DFT results

GGA-PBEsol run on B19 NbPt, ε_[001] = -0.8%, uniaxial finished: V/N = 15.9 Å³ per atom